Simulation summary

With r²SCAN molecular dynamics, we obtain for one impact of a neutral 50 eV Xe atom on adsorbate-free monoclinic HfO<sub>2</sub>(-111) (perpendicular incidence, aimed 0.1 Å off the highest Hf atom, path 1.69 Å from O (at the top) and 0.10 Å from Hf (0.9 Å below the top), substrate at 0 K, depths from the host's highest atom, positive downward, negative above) (remark: one trajectory, not a mean) a ΔE<sub>pot</sub>(t = 1.3 fs) of -0.03 eV, a ΔE<sub>pot</sub>(t = 8.9 fs) of -0.06 eV, a ΔE<sub>pot</sub>(t = 16.5 fs) of 0.03 eV, a ΔE<sub>pot</sub>(t = 24.1 fs) of 0.94 eV, a ΔE<sub>pot</sub>(t = 31.9 fs) of 7.16 eV and a ΔE<sub>pot</sub>(t = 41.3 fs) of 31.42 eV. With HSE06 on r²SCAN+rVV10 geometries, we obtain for a polar o-phase (Pca21) ZrO<sub>2</sub> (011) film with 6 layers of metal ions and vacuum on both sides (c-axis polarization, 38 Å² cell, 3 H<sub>2</sub>O added to each surface, 1 H⁺ relocated from the positively poled to the negatively poled surface) (remark: not checked against measurements; some molecules are loosely bound and turn easily; sensitive to the arrangement of H; the k-mesh can miss a band edge) a P+ surface electron affinity of 1.20 eV and a P− surface electron affinity of 1.93 eV. Calculations on the band of the bend of OH bonded to Si (the lower in wavenumber of 2 such; one mode per cell) at the reacting site after the step O-Ru(C5H5)* + H2O + H2O → O-Ru(OH)* + CpH + H2O (earlier: RuCp2 binds at O-H and loses Cp as CpH) on α-cristobalite SiO<sub>2</sub>(101) surface with 4.9 single silanol groups per nm² (1.6 nm² surface cell) with r²SCAN+rVV10 (remark: such values missed their lab check in r2SCAN+rVV10; the product may have lower forms) yield a harmonic vibrational frequency of 969 cm-1. Calculations on InP (F-43m) with B on 3.12% of the In sites (6.1×10²⁰ cm⁻³) (periodic array of neutral dopants, at the undoped r2SCAN+rVV10 lattice, no spin-orbit coupling) with TASK on r²SCAN geometries (remark: not checked against measurements) yield a conduction band edge shift ΔE<sub>c</sub> on doping (lowest split level) of -0.226 eV, a spectral weight of the lowest level of the split conduction band edge of 79 %, a shift with doping of the next-to-lowest level of the split conduction band minimum (CBM) of 0.390 eV and an unfolded spectral weight of the second-lowest component of the split conduction band minimum of 18 %.